Computed values

1. SrCuIn in #12: r²SCAN (remark: metallic, and in good metals electrons carry most of the heat) electronic thermal conductivity κe at 300 K estimated using the Wiedemann-Franz law 22 W/m·K, bulk modulus divided by modulus of rigidity 2.33, vl 3.21 km s⁻¹, transverse sound velocity 1.68 km s⁻¹, mean acoustic wave velocity 1.87 km s⁻¹, Debye temperature TD 188 K, glass limit of κ_lat 0.42 W/m·K
2. LaCoNiAs2 in P4/nmm: r²SCAN (remark: metallic, and in good metals electrons carry most of the heat) electronic thermal conductivity κe at 300 K estimated using the Wiedemann-Franz law 20 W/m·K, bulk modulus divided by modulus of rigidity 2.02, vl 5.18 km s⁻¹, transverse sound velocity 2.83 km s⁻¹, mean acoustic wave velocity 3.16 km s⁻¹, Debye temperature TD 367 K, glass limit of κ_lat 0.92 W/m·K
3. LaAu2Zn3 in #191: r²SCAN (remark: metallic, and in good metals electrons carry most of the heat) electronic thermal conductivity κe at 300 K estimated using the Wiedemann-Franz law 22 W/m·K, bulk modulus divided by modulus of rigidity 2.67, vl 3.76 km s⁻¹, transverse sound velocity 1.88 km s⁻¹, mean acoustic wave velocity 2.11 km s⁻¹, Debye temperature TD 235 K, glass limit of κ_lat 0.58 W/m·K
4. YPt2Al in #194: r²SCAN (remark: metallic, and in good metals electrons carry most of the heat) electronic thermal conductivity κe at 300 K estimated using the Wiedemann-Franz law 40 W/m·K, bulk modulus divided by modulus of rigidity 2.74, vl 4.25 km s⁻¹, transverse sound velocity 2.11 km s⁻¹, mean acoustic wave velocity 2.37 km s⁻¹, Debye temperature TD 266 K, glass limit of κ_lat 0.67 W/m·K
5. Sc5MgZn6 in #71: r²SCAN (remark: metallic, and in good metals electrons carry most of the heat) electronic thermal conductivity κe at 300 K estimated using the Wiedemann-Franz law 22 W/m·K, bulk modulus divided by modulus of rigidity 1.65, vl 5.38 km s⁻¹, transverse sound velocity 3.11 km s⁻¹, mean acoustic wave velocity 3.45 km s⁻¹, Debye temperature TD 391 K, glass limit of κ_lat 0.93 W/m·K
6. Pt2PdIn in #123: r²SCAN (remark: metallic, and in good metals electrons carry most of the heat) electronic thermal conductivity κe at 300 K estimated using the Wiedemann-Franz law 38 W/m·K, bulk modulus divided by modulus of rigidity 3.57, vl 4.16 km s⁻¹, transverse sound velocity 1.88 km s⁻¹, mean acoustic wave velocity 2.12 km s⁻¹, Debye temperature TD 250 K, glass limit of κ_lat 0.69 W/m·K
7. ZrTiSi in #139: r²SCAN (remark: metallic, and in good metals electrons carry most of the heat) electronic thermal conductivity κe at 300 K estimated using the Wiedemann-Franz law 19 W/m·K, bulk modulus divided by modulus of rigidity 1.70, vl 6.77 km s⁻¹, transverse sound velocity 3.89 km s⁻¹, mean acoustic wave velocity 4.32 km s⁻¹, Debye temperature TD 493 K, glass limit of κ_lat 1.2 W/m·K
8. Ni6Zn2N in #123: r²SCAN (remark: metallic, and in good metals electrons carry most of the heat) PBEsol Wiedemann-Franz electronic thermal conductivity κel at 300 K 14 W/m·K, bulk modulus divided by modulus of rigidity 2.56, vl 5.92 km s⁻¹, transverse sound velocity 3.00 km s⁻¹, mean acoustic wave velocity 3.37 km s⁻¹, Debye temperature TD 456 K, glass limit of κ_lat 1.4 W/m·K